Relaxed structures from a DFT study of interstitial Pt in Mg3CdTe4 (P-43m)

They can include metastable forms and reference structures, such as a clean host or a free molecule. Learned potentials proposed many of the starting structures, and made any amorphous part.

A periodic cell (Cd6Mg18PtTe24, charge -1, net moment 1 μB), relaxed in r2SCAN+rVV10:
49
Lattice="6.4584 -6.4584 6.4584 6.4584 -6.4584 -6.4584 6.4584 12.9167 0" pbc="T T T"
Cd 12.896 6.38 -6.369
Te 8.081 -4.859 -4.789
Te 11.289 -1.628 -4.845
Te 8.082 1.6 -4.837
Te 11.206 4.773 -4.782
Mg 9.601 6.538 -3.305
Mg 6.451 -3.3 -3.153
Mg 9.683 -0.032 -3.233
Mg 12.839 3.167 -3.217
Mg 9.619 -6.52 -3.12
Pt 11.956 -7.421 -2.277
Te 8.109 4.831 -1.66
Te 11.242 -4.699 -1.64
Te 8.115 -1.669 -1.627
Te 14.514 -1.654 -1.611
Te 11.258 1.562 -1.603
Te 4.81 1.674 -1.644
Te 14.372 4.801 -1.621
Te 11.234 8.045 -1.589
Te 8.055 11.249 -1.591
Mg 10.46 -8.911 -0.769
Cd 6.472 0.018 -0.076
Mg 16.133 -3.256 -0.029
Mg 3.209 3.203 0.045
Mg 9.69 3.222 -0.02
Cd 6.458 6.451 -0.034
Mg 9.657 9.661 0.025
Cd 12.834 -6.541 0.132
Mg 9.676 -3.209 0.085
Cd 13.04 0.097 0.098
Cd 12.857 6.448 0.075
Te 14.728 1.801 1.485
Te 4.837 -1.596 1.55
Te 11.334 -1.597 1.624
Te 8.084 1.634 1.618
Te 8.058 -4.823 1.67
Te 11.258 4.765 1.673
Te 8.07 8.063 1.661
Te 11.228 -8.144 1.83
Mg 13.019 3.156 3.148
Mg 12.925 -3.222 3.214
Mg 9.734 0.029 3.203
Mg 6.456 3.242 3.213
Mg 9.651 6.393 3.242
Mg 9.626 -6.451 3.302
Mg 6.386 -3.288 3.321
Te 8.22 -1.641 4.791
Te 11.323 1.66 4.797
Te 11.274 7.922 4.848

A periodic cell (Cd6Mg18PtTe24, charge -1, net moment 1 μB), relaxed in r2SCAN+rVV10:
49
Lattice="6.4584 -6.4584 6.4584 6.4584 -6.4584 -6.4584 6.4584 12.9167 0" pbc="T T T"
Cd 13.093 6.229 -6.257
Te 8.125 1.602 -4.865
Te 11.218 -1.725 -4.84
Te 8.173 -4.925 -4.683
Te 11.35 4.669 -4.7
Mg 9.777 -6.692 -3.188
Mg 6.484 -3.266 -3.204
Mg 12.938 -3.206 -3.193
Mg 9.782 0.049 -3.237
Mg 13.232 3.126 -3.232
Mg 9.75 6.42 -3.225
Te 8.178 -1.638 -1.686
Te 14.614 -1.556 -1.668
Te 4.784 1.676 -1.689
Te 8.133 4.723 -1.702
Te 11.298 -4.869 -1.628
Te 11.378 1.675 -1.622
Te 11.303 8.066 -1.61
Te 8.159 11.167 -1.604
Te 8.125 -8.103 -1.47
Te 17.885 1.462 -1.303
Cd 6.245 6.221 -0.256
Cd 6.594 0.14 -0.179
Cd 12.935 -6.514 -0.008
Mg 9.66 -3.3 0.015
Mg 16.164 -3.194 -0.01
Cd 12.932 -0.033 0.009
Mg 3.118 3.156 0.002
Mg 9.791 3.283 0.039
Mg 16.195 3.162 0.065
Cd 12.896 6.473 0.108
Mg 9.709 9.581 0.133
Te 7.909 7.845 1.397
Te 4.947 -1.518 1.455
Te 11.255 -1.655 1.616
Te 8.116 1.694 1.611
Te 11.298 -8.094 1.695
Te 8.022 -4.772 1.735
Te 14.545 1.592 1.694
Te 11.24 4.911 1.769
Pt 9.619 9.577 2.811
Mg 9.632 -6.478 3.246
Mg 6.061 -3.321 3.244
Mg 12.918 -3.268 3.151
Mg 9.558 -0.086 3.196
Mg 12.891 3.223 3.247
Mg 9.702 6.839 3.271
Te 11.164 1.598 4.737
Te 7.97 -1.755 4.771

A periodic cell (Cd6Mg18PtTe24, charge -2), relaxed in r2SCAN+rVV10:
49
Lattice="6.4584 -6.4584 6.4584 6.4584 -6.4584 -6.4584 6.4584 12.9167 0" pbc="T T T"
Cd 13.128 6.171 -6.171
Te 8.116 1.62 -4.867
Te 8.187 -4.958 -4.619
Te 11.34 4.651 -4.631
Mg 6.398 -3.271 -3.261
Mg 9.789 0.047 -3.262
Mg 9.723 6.508 -3.28
Mg 12.896 -3.232 -3.199
Pt 16.129 3.224 -3.23
Mg 9.703 -6.901 -3.106
Mg 13.371 3.204 -3.115
Te 8.152 -1.647 -1.752
Te 8.11 4.767 -1.756
Te 4.751 1.656 -1.744
Te 11.245 -4.9 -1.645
Te 14.548 -1.571 -1.642
Te 11.373 1.688 -1.639
Te 11.149 8.208 -1.574
Te 8.169 11.141 -1.571
Te 17.981 1.329 -1.292
Te 14.26 5.111 -1.291
Mg 16.115 3.215 -0.468
Cd 6.599 0.154 -0.228
Cd 6.254 6.262 -0.249
Cd 12.875 -6.495 0.037
Mg 9.603 -3.316 -0.015
Mg 16.181 -3.166 -0.01
Cd 12.903 0.004 0.041
Mg 3.081 3.105 0
Mg 9.784 3.329 -0.006
Cd 12.637 6.717 0.29
Mg 9.652 9.665 0.376
Te 5.017 -1.443 1.437
Te 7.831 7.849 1.417
Te 11.187 -8.18 1.552
Te 11.201 -1.649 1.595
Te 8.113 1.724 1.57
Te 14.593 1.696 1.552
Te 4.745 4.715 1.576
Te 7.994 -4.689 1.819
Te 11.126 4.93 1.845
Mg 12.887 -3.248 3.133
Mg 9.604 -6.543 3.187
Mg 9.533 -0.061 3.192
Mg 12.926 3.247 3.196
Mg 5.997 -3.248 3.34
Mg 9.614 6.902 3.347
Te 11.169 1.627 4.702
Te 7.963 -1.711 4.817

A periodic cell (Cd6Mg18PtTe24, charge -2), relaxed in r2SCAN+rVV10 with forces of up to 0.27 eV/Å left:
49
Lattice="6.4584 -6.4584 6.4584 6.4584 -6.4584 -6.4584 6.4584 12.9167 0" pbc="T T T"
Cd 6.122 -6.104 -6.09
Te 11.177 -1.618 -4.852
Te 7.969 -4.617 -4.583
Te 11.094 4.945 -4.604
Mg 9.582 -6.51 -3.263
Mg 9.51 -0.043 -3.241
Mg 6.388 3.211 -3.181
Mg 12.894 3.264 -3.249
Mg 5.944 -3.156 -3.089
Mg 9.542 6.809 -3.083
Te 11.197 -4.772 -1.733
Te 14.549 -1.644 -1.729
Te 11.154 1.644 -1.724
Te 7.937 -1.675 -1.6
Te 4.738 1.543 -1.645
Te 14.581 4.722 -1.569
Te 8.031 4.864 -1.597
Te 17.567 1.793 -1.546
Te 11.44 7.83 -1.325
Te 1.295 -1.254 -1.197
Mg 9.619 9.747 -0.454
Cd 13.062 -6.284 -0.249
Cd 12.72 -0.15 -0.192
Mg 9.52 -3.338 0.023
Mg 16.204 -3.11 0.01
Mg 3.129 3.151 -0.003
Mg 9.708 3.305 0.027
Cd 6.389 0.008 0.065
Cd 6.415 6.508 0.061
Cd 13.072 6.235 0.263
Mg 16.067 3.271 0.383
Te 11.472 -7.86 1.41
Te 14.27 1.465 1.497
Te 14.546 -4.723 1.586
Te 4.722 -1.703 1.583
Te 11.188 -1.72 1.593
Te 8.095 1.652 1.628
Te 8.114 8.189 1.565
Te 8.165 -4.958 1.846
Te 11.316 4.709 1.843
Mg 6.39 -3.263 3.218
Mg 9.787 0.079 3.211
Pt 16.06 3.167 3.219
Mg 6.406 3.259 3.156
Mg 9.698 6.551 3.2
Mg 9.656 -6.99 3.356
Mg 13.341 3.325 3.412
Te 8.158 -1.633 4.704
Te 11.354 1.738 4.837

A periodic cell (Cd6Mg18PtTe24, charge +2), relaxed in r2SCAN+rVV10:
49
Lattice="6.4584 -6.4584 6.4584 6.4584 -6.4584 -6.4584 6.4584 12.9167 0" pbc="T T T"
Te 11.19 5.052 -4.903
Te 8.123 -4.719 -4.833
Te 8.253 1.623 -4.759
Te 11.401 -1.718 -4.683
Mg 6.388 -3.193 -3.331
Mg 12.628 3.283 -3.302
Mg 6.522 3.155 -3.192
Mg 9.595 6.575 -3.188
Mg 9.332 -6.484 -3.131
Mg 9.729 -0.102 -3.131
Te 11.216 -10.855 -1.605
Pt 11.307 -8.05 -1.618
Te 11.379 -5.232 -1.614
Te 4.661 -4.573 -1.628
Te 8.095 -1.789 -1.612
Te 14.568 -1.606 -1.624
Te 4.981 1.41 -1.621
Te 11.214 1.637 -1.575
Te 8.097 4.831 -1.613
Te 14.102 4.915 -1.614
Cd 13.482 -6.554 -0.051
Cd 12.902 -12.709 -0.004
Mg 9.726 -3.424 -0.016
Mg 16.184 -3.175 -0.01
Cd 12.901 -0.004 -0.018
Mg 15.71 3.351 -0.027
Cd 12.609 6.636 0.043
Cd 6.655 -0.074 0.122
Mg 3.548 3.079 0.077
Mg 9.704 3.304 0.062
Cd 6.473 6.423 0.056
Mg 3.112 -3.092 0.16
Te 11.286 -8.049 1.23
Te 11.378 -1.814 1.538
Te 8.046 -4.868 1.611
Te 8.248 1.57 1.699
Te 14.4 1.691 1.689
Te 7.957 8.213 1.683
Te 11.185 4.96 1.774
Te 4.854 -1.582 2.031
Mg 9.719 -6.441 3.129
Mg 10.006 -0.013 3.144
Mg 6.808 -3.156 3.342
Mg 6.591 3.096 3.271
Mg 12.885 3.36 3.325
Mg 9.563 6.643 3.252
Te 8.603 -1.725 4.822
Te 8.098 -7.919 4.863
Te 11.354 1.661 4.889

A periodic cell (Cd6Mg18PtTe24, charge +1, net moment 1 μB), relaxed in r2SCAN+rVV10 with forces of up to 0.12 eV/Å left:
49
Lattice="6.4584 -6.4584 6.4584 6.4584 -6.4584 -6.4584 6.4584 12.9167 0" pbc="T T T"
Te 11.59 4.889 -4.881
Te 8.1 -4.81 -4.794
Te 8.089 1.62 -4.709
Pt 9.505 3.838 -3.856
Mg 9.623 6.466 -3.287
Mg 9.697 -6.485 -3.234
Mg 6.434 -3.239 -3.213
Mg 9.733 -0.072 -3.194
Mg 12.966 3.148 -3.184
Te 11.254 -4.773 -1.658
Te 14.562 -1.628 -1.66
Te 11.248 8.048 -1.676
Te 8.113 -8.105 -1.63
Te 8.088 -1.663 -1.633
Te 4.759 1.609 -1.611
Te 11.314 1.576 -1.619
Te 8.09 4.697 -1.639
Cd 12.837 -6.466 -0.114
Mg 9.709 -9.642 0.035
Mg 3.258 -3.242 -0.012
Mg 9.663 -3.226 0.032
Mg 16.098 -3.195 -0.012
Cd 6.463 -0.001 -0.036
Cd 12.961 -0.031 0.019
Mg 3.23 3.238 0.027
Mg 9.73 3.152 0.03
Cd 6.402 6.546 -0.005
Cd 12.916 6.455 -0.043
Te 11.322 -8.049 1.648
Te 8.06 -4.832 1.63
Te 4.826 -1.619 1.602
Te 11.277 -1.626 1.634
Te 8.084 1.604 1.63
Te 14.544 1.668 1.617
Te 4.87 4.818 1.603
Te 11.291 4.821 1.601
Te 8.127 8.058 1.598
Mg 9.666 -6.453 3.205
Mg 12.796 -3.259 3.244
Mg 6.465 -3.181 3.196
Mg 9.685 0.001 3.225
Mg 6.487 3.223 3.212
Mg 12.896 3.243 3.206
Mg 9.709 6.431 3.2
Te 4.779 -4.754 4.766
Te 8.108 -1.622 4.842
Te 11.25 1.673 4.817
Te 14.567 4.793 4.798
Cd 6.644 -6.21 6.197

A periodic cell (Cd6Mg18PtTe24, charge +1, net moment 1 μB), relaxed in r2SCAN+rVV10:
49
Lattice="6.4584 -6.4584 6.4584 6.4584 -6.4584 -6.4584 6.4584 12.9167 0" pbc="T T T"
Te 11.253 -1.655 -4.854
Te 8.079 1.552 -4.858
Te 8.118 -4.842 -4.831
Te 11.299 4.825 -4.822
Mg 9.67 -0.053 -3.252
Mg 6.51 3.152 -3.284
Mg 9.674 -6.511 -3.239
Mg 6.49 -3.253 -3.239
Mg 12.941 3.245 -3.24
Mg 9.783 6.454 -3.216
Te 11.316 -4.891 -1.675
Te 14.531 -1.643 -1.692
Te 4.821 1.644 -1.69
Te 11.254 1.636 -1.698
Te 4.862 -4.819 -1.627
Te 8.091 -1.644 -1.623
Te 14.564 4.777 -1.597
Te 8.008 4.981 -1.637
Mg 9.624 -3.391 -0.122
Cd 12.921 0.029 -0.149
Mg 9.676 3.204 -0.068
Cd 12.869 -6.557 0.005
Cd 0.03 -0.007 0.001
Cd 6.409 -0.014 -0.032
Mg 3.217 3.21 -0.041
Mg 16.195 3.154 -0.04
Cd 12.928 6.44 -0.007
Mg 9.677 9.677 -0.039
Mg 16.053 -3.162 0.066
Cd 6.334 6.576 0.059
Te 8.085 -4.853 1.64
Te 4.803 -1.652 1.6
Te 11.037 -1.607 1.629
Te 8.043 1.668 1.554
Te 11.232 4.817 1.562
Te 8.091 8.112 1.623
Te 11.245 -8.168 1.653
Te 14.509 1.627 1.743
Pt 13.277 -0.727 2.5
Mg 9.678 -6.488 3.222
Mg 6.426 -3.245 3.192
Mg 6.427 3.224 3.189
Mg 9.67 6.45 3.182
Mg 9.549 0.114 3.3
Mg 12.811 3.279 3.266
Te 8.055 -1.668 4.802
Te 14.531 4.81 4.805
Te 11.294 8.03 4.792
Te 11.177 1.713 4.862

A periodic cell (Cd6Mg18PtTe24), relaxed in r2SCAN+rVV10 with forces of up to 0.14 eV/Å left:
49
Lattice="6.4584 -6.4584 6.4584 6.4584 -6.4584 -6.4584 6.4584 12.9167 0" pbc="T T T"
Cd 12.889 6.406 -6.409
Te 8.053 -4.842 -4.847
Te 11.229 -1.651 -4.835
Te 11.225 4.818 -4.777
Mg 9.663 -6.47 -3.251
Mg 6.424 -3.21 -3.265
Mg 9.658 0.027 -3.261
Mg 12.867 -3.229 -3.24
Mg 12.865 3.212 -3.212
Mg 9.635 6.478 -3.208
Te 11.245 -11.203 -1.677
Te 4.784 -4.778 -1.659
Te 11.241 -4.827 -1.659
Te 1.742 -1.685 -1.694
Te 8.074 -1.624 -1.678
Te 4.794 1.652 -1.673
Te 14.567 4.775 -1.659
Te 14.489 -1.639 -1.648
Te 11.23 1.637 -1.609
Te 8.091 4.798 -1.611
Cd 6.501 -6.412 -0.116
Cd 6.423 0.002 -0.063
Cd 12.905 -6.447 -0.044
Mg 9.678 -3.201 -0.034
Mg 16.147 -3.189 -0.044
Cd 12.883 -0.003 -0.001
Mg 3.19 3.217 -0.025
Cd 6.423 6.422 -0.013
Mg 9.638 3.194 0.058
Mg 16.078 3.195 0.074
Mg 9.647 9.624 0.088
Te 11.268 -8.08 1.588
Te 8.085 -4.796 1.574
Te 14.538 -4.802 1.586
Te 4.802 -1.617 1.6
Te 11.27 -1.647 1.632
Te 8.032 1.606 1.645
Te 11.293 4.932 1.562
Te 14.461 1.634 1.678
Te 8.025 8.048 1.665
Mg 9.672 -6.428 3.161
Mg 6.448 -3.216 3.167
Mg 12.923 -3.233 3.213
Mg 9.656 -0.028 3.208
Mg 12.811 3.246 3.28
Mg 9.656 6.448 3.268
Pt 12.313 5.802 3.915
Te 8.065 -1.651 4.797
Te 11.227 1.584 4.825

A periodic cell (Cd6Mg18PtTe24), relaxed in r2SCAN+rVV10 with forces of up to 0.18 eV/Å left:
49
Lattice="6.4584 -6.4584 6.4584 6.4584 -6.4584 -6.4584 6.4584 12.9167 0" pbc="T T T"
Te 8.138 -4.795 -4.875
Te 8.126 1.704 -4.76
Te 11.27 4.842 -4.816
Mg 6.51 -3.233 -3.253
Mg 9.668 -6.46 -3.246
Mg 9.687 -0.04 -3.235
Mg 12.895 3.246 -3.213
Mg 6.474 3.275 -3.163
Mg 9.687 6.463 -3.203
Te 11.168 -4.71 -1.658
Te 4.811 1.629 -1.677
Te 8.076 -8.072 -1.62
Te 4.829 -4.782 -1.64
Te 8.042 -1.588 -1.613
Te 14.517 -1.627 -1.632
Te 11.248 1.639 -1.63
Te 8.097 4.865 -1.572
Te 8.051 11.263 -1.59
Mg 3.144 3.308 -0.2
Cd 12.9 -12.877 0.019
Mg 9.694 -9.687 -0.026
Mg 3.222 -3.223 0.031
Mg 16.149 -3.208 -0.018
Cd 12.938 0.068 -0.015
Mg 9.668 3.224 0.041
Cd 6.413 6.498 0.024
Cd 12.858 6.46 -0.012
Mg 9.615 -3.142 0.064
Cd 6.415 0.027 0.059
Cd 12.616 -6.101 0.26
Te 4.769 4.799 1.572
Te 11.256 -8.112 1.661
Te 8.137 -4.857 1.657
Te 4.829 -1.657 1.669
Te 11.302 -1.643 1.667
Te 8.086 1.625 1.674
Te 14.564 1.655 1.655
Te 11.27 4.835 1.664
Te 8.072 8.106 1.66
Mg 12.892 3.218 3.25
Mg 6.427 3.259 3.194
Mg 9.662 -6.517 3.279
Mg 6.562 -3.172 3.275
Mg 9.577 -0.1 3.313
Mg 9.674 6.477 3.253
Pt 9.298 -2.788 3.372
Te 4.842 -4.803 4.801
Te 11.233 1.615 4.805
Te 7.804 -1.42 5.064

A periodic cell (Cd6Mg18PtTe24, charge -1, net moment 1 μB), relaxed in r2SCAN+rVV10:
49
Lattice="6.4584 -6.4584 6.4584 6.4584 -6.4584 -6.4584 6.4584 12.9167 0" pbc="T T T"
Te 11.437 5.041 -5.046
Te 8.147 -4.71 -4.907
Te 11.269 -1.548 -4.768
Pt 9.682 3.089 -3.495
Mg 9.587 -6.49 -3.315
Mg 6.469 -3.193 -3.262
Mg 9.669 0.283 -3.285
Mg 6.788 3.191 -3.289
Mg 12.58 3.227 -3.305
Mg 9.748 6.276 -3.263
Te 11.193 -4.815 -1.765
Te 8.137 -1.561 -1.714
Te 4.923 1.709 -1.713
Te 14.445 4.762 -1.739
Te 11.279 8.084 -1.695
Te 14.625 -1.712 -1.619
Te 11.379 1.528 -1.481
Te 8.071 4.919 -1.536
Cd 12.718 -6.656 -0.281
Mg 9.719 -3.161 -0.052
Cd 6.477 0.023 -0.063
Mg 9.707 3.223 -0.101
Mg 16.032 3.182 -0.063
Mg 3.345 3.317 -0.055
Cd 12.916 6.444 -0.068
Mg 9.661 9.667 -0.049
Cd 13.036 -0.147 0.101
Cd 6.392 6.578 0.05
Mg 16.16 -3.241 0.235
Te 14.368 -5.031 1.368
Te 8.118 -4.821 1.533
Te 4.803 -1.603 1.547
Te 11.213 -8.161 1.557
Te 8.109 1.65 1.596
Te 11.271 4.836 1.596
Te 11.343 -1.718 1.707
Te 14.585 1.586 1.699
Te 8.042 8.181 1.678
Mg 6.458 -3.222 3.087
Mg 9.77 -6.385 3.153
Mg 9.744 0.037 3.186
Mg 12.905 3.239 3.203
Mg 6.477 3.253 3.201
Mg 9.635 6.447 3.189
Te 8.166 -8.059 4.709
Te 4.786 -4.75 4.7
Te 8.131 -1.684 4.691
Te 11.242 1.712 4.832
Cd 6.616 -6.254 6.223

A periodic cell (Cd6Mg18PtTe24, charge -1, net moment 1 μB), relaxed in r2SCAN+rVV10 with forces of up to 0.10 eV/Å left:
49
Lattice="6.4584 -6.4584 6.4584 6.4584 -6.4584 -6.4584 6.4584 12.9167 0" pbc="T T T"
Te 8.16 -4.816 -4.894
Te 11.279 4.866 -4.91
Mg 12.939 3.233 -3.389
Mg 9.787 -6.416 -3.28
Mg 6.543 -3.233 -3.254
Mg 9.639 -0.021 -3.287
Mg 9.595 6.437 -3.326
Te 8.17 -8.153 -1.797
Te 14.613 -1.609 -1.754
Te 11.254 1.71 -1.788
Te 7.983 4.767 -1.77
Te 11.224 8.092 -1.78
Te 11.263 -4.744 -1.605
Te 8.236 -1.751 -1.599
Te 4.952 1.462 -1.518
Cd 12.734 6.228 -0.314
Cd 13.068 0.206 -0.248
Mg 3.263 3.194 -0.201
Mg 9.831 -9.622 -0.082
Mg 9.579 3.194 -0.106
Cd 6.465 6.427 -0.07
Cd 12.907 -6.375 0.006
Mg 3.286 -3.204 -0.044
Mg 16.113 -3.227 -0.029
Cd 6.616 -0.201 0.087
Mg 9.765 -3.257 0.332
Te 7.948 -5.096 1.346
Te 11.442 -1.35 1.44
Te 14.621 1.749 1.526
Te 11.23 4.734 1.534
Te 4.787 4.818 1.55
Te 8.134 8.063 1.535
Te 11.343 -8.063 1.652
Te 14.497 -4.741 1.669
Te 4.908 -1.743 1.7
Te 8.097 1.63 1.653
Pt 9.631 -3.646 3.101
Mg 6.795 -3.331 3.138
Mg 12.555 -3.237 3.131
Mg 9.786 6.492 3.146
Mg 9.694 -6.326 3.152
Mg 9.757 -0.029 3.179
Mg 6.42 3.253 3.189
Mg 12.941 3.25 3.179
Te 4.945 -4.79 4.731
Te 8.149 -8.076 4.755
Te 8.112 -1.538 4.82
Te 11.299 1.668 4.799
Cd 6.512 -6.447 6.392

A periodic cell (Cd6Mg18PtTe24, charge +2), relaxed in r2SCAN+rVV10 with forces of up to 0.19 eV/Å left:
49
Lattice="6.4584 -6.4584 6.4584 6.4584 -6.4584 -6.4584 6.4584 12.9167 0" pbc="T T T"
Te 7.574 -4.877 -4.937
Te 8.128 1.653 -4.822
Te 11.351 4.811 -4.789
Te 11.243 -1.853 -4.515
Pt 9.573 -3.789 -3.847
Mg 9.675 -6.441 -3.337
Mg 9.735 6.48 -3.26
Mg 12.984 3.263 -3.183
Mg 6.354 -3.124 -3.13
Mg 9.685 0.06 -3.126
Te 11.227 -4.475 -1.905
Te 8.16 -8.025 -1.657
Te 1.732 -1.712 -1.72
Te 4.83 1.645 -1.653
Te 8.193 4.736 -1.683
Te 8.01 -1.526 -1.6
Te 11.361 1.651 -1.631
Te 11.253 8.096 -1.597
Te 14.776 -1.538 -1.532
Cd 6.807 6.676 -0.325
Mg 9.687 -9.682 -0.032
Cd 6.492 -6.429 -0.037
Mg 9.65 -3.093 -0.011
Cd 12.969 0.012 -0.013
Mg 3.246 3.147 -0.031
Mg 9.792 3.213 0.024
Mg 16.245 -3.248 0.058
Cd 6.391 0.066 0.058
Mg 9.691 9.666 0.057
Cd 13.21 -6.76 0.259
Te 11.205 -8.035 1.622
Te 8.111 -4.762 1.57
Te 4.815 -1.62 1.639
Te 11.352 -1.633 1.602
Te 8.189 1.597 1.606
Te 14.6 1.629 1.61
Te 11.357 4.844 1.611
Te 8.091 8.058 1.689
Mg 9.651 -6.359 3.202
Mg 6.496 -3.201 3.179
Mg 12.908 -3.228 3.221
Mg 9.776 -0.024 3.188
Mg 12.952 3.204 3.163
Mg 9.803 6.477 3.191
Mg 6.903 3.308 3.285
Te 4.865 -4.759 4.781
Te 8.169 -1.65 4.79
Te 11.303 1.629 4.813
Cd 12.708 6.134 6.091

A periodic cell (Cd6Mg18PtTe24, charge -1, net moment 1 μB), relaxed in r2SCAN+rVV10:
49
Lattice="6.4584 -6.4584 6.4584 6.4584 -6.4584 -6.4584 6.4584 12.9167 0" pbc="T T T"
Te 7.922 -5.046 -5.021
Te 11.235 4.743 -4.88
Te 8.162 1.548 -4.722
Mg 9.778 6.504 -3.276
Mg 9.677 -6.17 -3.208
Mg 6.778 -3.297 -3.225
Pt 9.724 -3.299 -3.23
Mg 12.613 -3.247 -3.22
Mg 9.765 -0.231 -3.206
Mg 12.928 3.243 -3.231
Te 8.137 -8.042 -1.679
Te 4.914 -4.783 -1.663
Te 14.477 -1.704 -1.692
Te 11.288 1.598 -1.659
Te 8.168 4.812 -1.735
Te 4.786 1.689 -1.585
Te 8.023 -1.527 -1.502
Te 11.465 -5.019 -1.442
Mg 9.731 -3.269 -0.215
Cd 6.62 6.606 -0.214
Mg 9.728 -9.645 -0.031
Cd 6.493 -6.455 -0.015
Mg 16.055 -3.307 -0.03
Mg 3.332 -3.164 -0.014
Cd 12.928 -0.033 -0.025
Mg 9.665 3.178 -0.019
Cd 6.363 0.121 0.137
Cd 13.115 -6.694 0.157
Mg 3.264 3.173 0.32
Te 4.997 4.988 1.466
Te 8.152 -4.808 1.586
Te 11.269 -1.681 1.577
Te 14.587 1.622 1.571
Te 11.263 4.828 1.577
Te 8.134 8.167 1.58
Te 11.355 -8.214 1.733
Te 4.793 -1.57 1.743
Te 8.061 1.7 1.727
Mg 12.917 3.215 3.125
Mg 9.756 -6.438 3.2
Mg 12.902 -3.261 3.209
Mg 6.506 -3.232 3.207
Mg 9.663 -0.066 3.198
Mg 9.605 6.412 3.174
Te 11.254 1.663 4.727
Te 14.598 4.764 4.718
Te 11.22 8.086 4.717
Te 8.217 -1.774 4.868
Cd 12.753 6.267 6.217

A periodic cell (Cd6Mg18PtTe24, charge -1, net moment 1 μB), relaxed in r2SCAN+rVV10 with forces of up to 0.14 eV/Å left:
49
Lattice="6.4584 -6.4584 6.4584 6.4584 -6.4584 -6.4584 6.4584 12.9167 0" pbc="T T T"
Te 7.929 -5.041 -5.043
Te 11.226 4.746 -4.881
Te 8.152 1.59 -4.724
Mg 9.714 -6.144 -3.255
Mg 6.805 -3.298 -3.251
Pt 9.744 -3.341 -3.325
Mg 12.607 -3.259 -3.266
Mg 9.794 6.521 -3.273
Mg 9.793 -0.149 -3.225
Mg 12.954 3.279 -3.235
Te 8.175 -8.011 -1.702
Te 4.935 -4.755 -1.677
Te 14.47 -1.703 -1.724
Te 11.31 1.642 -1.659
Te 8.182 4.845 -1.718
Te 4.804 1.697 -1.587
Te 8.111 -1.552 -1.55
Te 11.456 -4.976 -1.45
Cd 6.607 6.641 -0.201
Mg 9.757 -3.262 -0.149
Mg 9.734 -9.623 -0.035
Cd 6.513 -6.44 -0.037
Mg 16.044 -3.283 -0.048
Mg 3.351 -3.149 -0.024
Cd 12.944 -0.021 -0.04
Mg 9.68 3.206 -0.011
Cd 6.42 0.084 0.081
Cd 13.101 -6.666 0.158
Mg 3.287 3.163 0.314
Te 4.984 5.006 1.472
Te 8.157 -4.799 1.598
Te 11.283 -1.644 1.597
Te 14.605 1.631 1.564
Te 11.287 4.85 1.573
Te 8.152 8.195 1.578
Te 11.359 -8.206 1.746
Te 4.822 -1.56 1.729
Te 8.065 1.709 1.71
Mg 12.939 3.228 3.112
Mg 9.763 -6.427 3.205
Mg 6.517 -3.216 3.221
Mg 12.911 -3.22 3.231
Mg 9.655 -0.042 3.212
Mg 9.606 6.419 3.162
Te 8.148 -8.146 4.715
Te 11.254 1.696 4.714
Te 11.21 8.107 4.701
Te 8.226 -1.762 4.883
Cd 12.735 6.274 6.206

A periodic cell (Cd6Mg18PtTe24, charge +3, net moment 1 μB), relaxed in r2SCAN+rVV10 with forces of up to 0.15 eV/Å left:
49
Lattice="6.4584 -6.4584 6.4584 6.4584 -6.4584 -6.4584 6.4584 12.9167 0" pbc="T T T"
Te 7.938 -4.634 -4.768
Te 8.219 1.576 -4.763
Te 11.305 4.847 -4.738
Te 11.266 -2.137 -4.545
Mg 6.009 -3.212 -3.29
Mg 9.558 -6.381 -3.232
Mg 12.916 3.219 -3.202
Mg 9.611 6.44 -3.23
Mg 9.702 -0.155 -3.142
Pt 9.474 -3.174 -2.928
Te 11.376 -4.634 -1.866
Te 8.033 -8.024 -1.656
Te 7.719 -1.65 -1.655
Te 11.332 1.518 -1.694
Te 4.799 1.618 -1.701
Te 11.308 -11.182 -1.625
Te 1.63 -1.598 -1.611
Te 8.096 4.704 -1.642
Te 11.124 8.069 -1.576
Te 14.736 -1.597 -1.541
Cd 6.888 6.782 -0.309
Mg 3.168 3.171 -0.141
Mg 9.842 3.199 -0.082
Mg 16.029 3.234 -0.072
Mg 9.633 -3.174 -0.042
Cd 12.977 0.002 -0.001
Cd 12.871 6.497 -0.014
Mg 3.187 -3.178 0.06
Mg 16.261 -3.245 0.075
Cd 6.215 0.232 0.235
Cd 13.206 -6.726 0.289
Te 11.08 -7.959 1.511
Te 11.364 -1.726 1.534
Te 8.34 1.481 1.506
Te 8.033 -4.737 1.566
Te 14.54 1.653 1.645
Te 11.304 4.819 1.609
Te 4.733 -1.564 1.709
Te 8.145 8.094 1.738
Mg 9.546 -6.371 3.199
Mg 12.928 -3.292 3.179
Mg 6.447 -3.169 3.197
Mg 9.884 -0.097 3.185
Mg 7.053 3.153 3.215
Mg 12.919 3.263 3.218
Mg 9.816 6.453 3.249
Te 8.125 -1.577 4.753
Te 11.309 1.619 4.833
Cd 12.724 6.338 6.331
